With MACE-MPA-0+D3(BJ) (machine-learned potential), we obtain for Kr (P63/mmc) a polycrystalline shear modulus in the Voigt-Reuss-Hill approximation of 2.06 GPa, a Young's modulus (Voigt–Reuss–Hill average) of 5.02 GPa, an energy relative to fcc of 1.17 meV atom⁻¹ and a Poisson's ratio (Voigt–Reuss–Hill average) of 0.217.

Calculations on Fe5Ga2Ge (I4/mmm) with MACE-MPA-0 (machine-learned potential) yield a polycrystalline shear modulus in the Voigt-Reuss-Hill approximation of 53.71 GPa, a Young's modulus (Voigt–Reuss–Hill average) of 143.5 GPa, an elastic constant C11 of 252.3 GPa, an elastic constant C12 of 73.13 GPa, an elastic constant C13 of 134.1 GPa and an elastic constant C33 of 147.9 GPa.

Calculations on Rb2TlGaCl6 (P4/mmm, tetragonal) with PET-OMat-S (machine-learned potential) yield a polycrystalline shear modulus in the Voigt-Reuss-Hill approximation of 8.26 GPa, a Young's modulus (Voigt–Reuss–Hill average) of 21.87 GPa, an elastic constant C11 of 38.11 GPa, an elastic constant C12 of 13.06 GPa, an elastic constant C13 of 11.47 GPa and an elastic constant C33 of 38.02 GPa.

With MACE-MPA-0 (machine-learned potential), we obtain for Ir2NiAg3 (C2/m, monoclinic) a polycrystalline shear modulus in the Voigt-Reuss-Hill approximation of 53.18 GPa, a Young's modulus (Voigt–Reuss–Hill average) of 144.2 GPa, a Poisson's ratio (Voigt–Reuss–Hill average) of 0.356, a longitudinal wave velocity of the polycrystalline aggregate of 4.156 km s⁻¹, a S-wave velocity of the polycrystalline material of 1.965 km s⁻¹ and a ΘD (elastic) of 264.6 K.

With PET-OMat-S (machine-learned potential), we obtain for Zn3Hg2STe4 (R3m, rhombohedral) a polycrystalline shear modulus in the Voigt-Reuss-Hill approximation of 15.89 GPa, a Young's modulus (Voigt–Reuss–Hill average) of 42.06 GPa, an elastic constant C11 of 60.46 GPa, an elastic constant C12 of 29.57 GPa, an elastic constant C13 of 25.11 GPa and an elastic constant C33 of 78.57 GPa.

With PET-OMat-S (machine-learned potential), we obtain for NiCo3B2 (Fmm2) a polycrystalline shear modulus in the Voigt-Reuss-Hill approximation of 111.9 GPa, a Young's modulus (Voigt–Reuss–Hill average) of 293.7 GPa, a Poisson's ratio (Voigt–Reuss–Hill average) of 0.312, a longitudinal wave velocity of the polycrystalline aggregate of 7.061 km s⁻¹, a S-wave velocity of the polycrystalline material of 3.691 km s⁻¹ and a ΘD (elastic) of 598.6 K.

With SevenNet-l3i5 (machine-learned potential), we obtain for Ni7Ag4 (C2/m) a polycrystalline shear modulus in the Voigt-Reuss-Hill approximation of 42.57 GPa, a Young's modulus (Voigt–Reuss–Hill average) of 116.4 GPa, a Poisson's ratio (Voigt–Reuss–Hill average) of 0.367, a longitudinal wave velocity of the polycrystalline aggregate of 4.650 km s⁻¹, a S-wave velocity of the polycrystalline material of 2.132 km s⁻¹ and a ΘD (elastic) of 299.8 K.

Calculations on Ti4InGeN2 (P-6m2, hexagonal) with PET-MAD-S 1.6 (machine-learned potential) yield a polycrystalline shear modulus in the Voigt-Reuss-Hill approximation of 93.99 GPa, a Young's modulus (Voigt–Reuss–Hill average) of 231.6 GPa, an elastic constant C11 of 252.5 GPa, an elastic constant C12 of 85.33 GPa, an elastic constant C13 of 91.85 GPa and an elastic constant C33 of 254.0 GPa.

With PET-MAD-S 1.6 (machine-learned potential), we obtain for Cu8In3Sn (R3m) a polycrystalline shear modulus in the Voigt-Reuss-Hill approximation of 35.53 GPa, a Young's modulus (Voigt–Reuss–Hill average) of 95.14 GPa, an elastic constant C11 of 150.6 GPa, an elastic constant C12 of 76.32 GPa, an elastic constant C13 of 68.46 GPa and an elastic constant C33 of 158.0 GPa.

With SevenNet-0 (machine-learned potential), we obtain for Ta4SnC2Se (P-6m2) a polycrystalline shear modulus in the Voigt-Reuss-Hill approximation of 46.82 GPa, a Young's modulus (Voigt–Reuss–Hill average) of 128.5 GPa, an elastic constant C11 of 240.7 GPa, an elastic constant C12 of 127.4 GPa, an elastic constant C13 of 136.2 GPa and an elastic constant C33 of 233.3 GPa.

Calculations on Fe5Co2 (C2/m) with MACE-MPA-0 (machine-learned potential) yield a polycrystalline shear modulus in the Voigt-Reuss-Hill approximation of 97.26 GPa, a Young's modulus (Voigt–Reuss–Hill average) of 252.8 GPa, a Poisson's ratio (Voigt–Reuss–Hill average) of 0.300, a longitudinal wave velocity of the polycrystalline aggregate of 6.514 km s⁻¹, a S-wave velocity of the polycrystalline material of 3.484 km s⁻¹ and a ΘD (elastic) of 509.5 K.

Calculations on AuInSn (C2/m, monoclinic) with PET-OMat-S (machine-learned potential) yield a polycrystalline shear modulus in the Voigt-Reuss-Hill approximation of 5.14 GPa, a Young's modulus (Voigt–Reuss–Hill average) of 14.90 GPa, a Poisson's ratio (Voigt–Reuss–Hill average) of 0.448, a longitudinal wave velocity of the polycrystalline aggregate of 2.418 km s⁻¹, a S-wave velocity of the polycrystalline material of 0.745 km s⁻¹ and a ΘD (elastic) of 85.60 K.

With MACE-MPA-0 (machine-learned potential), we obtain for TiSiC2 (P6_3mc, hexagonal) a polycrystalline shear modulus in the Voigt-Reuss-Hill approximation of 57.19 GPa, a Young's modulus (Voigt–Reuss–Hill average) of 150.5 GPa, an elastic constant C11 of 293.1 GPa, an elastic constant C12 of 134.7 GPa, an elastic constant C13 of 113.5 GPa and an elastic constant C33 of 114.2 GPa.

Calculations on WCoNi6 (P4/mmm, tetragonal) with PET-OMat-S (machine-learned potential) yield a polycrystalline shear modulus in the Voigt-Reuss-Hill approximation of 90.69 GPa, a Young's modulus (Voigt–Reuss–Hill average) of 238.2 GPa, an elastic constant C11 of 297.4 GPa, an elastic constant C12 of 172.4 GPa, an elastic constant C13 of 175.2 GPa and an elastic constant C33 of 275.7 GPa.

With EAM (force field), we obtain for Ti2FePt9 (P4/mmm, tetragonal) (remark: not the ground state) a polycrystalline shear modulus in the Voigt-Reuss-Hill approximation of 57.39 GPa, a Young's modulus (Voigt–Reuss–Hill average) of 159.4 GPa, an elastic constant C11 of 300.5 GPa, an elastic constant C12 of 220.2 GPa, an elastic constant C13 of 212.3 GPa and an elastic constant C33 of 270.0 GPa.

With MACE-MPA-0 (machine-learned potential), we obtain for AlTaN2O (P4mm, tetragonal) (at 10 GPa) (remark: doubtful: it relaxed to a cell whose proportions differ from the given one's by over 8%) a polycrystalline shear modulus in the Voigt-Reuss-Hill approximation of 89.28 GPa, a Young's modulus (Voigt–Reuss–Hill average) of 232.8 GPa, an elastic constant C11 of 351.6 GPa, an elastic constant C12 of 81.94 GPa, an elastic constant C13 of 141.5 GPa and an elastic constant C33 of 351.1 GPa.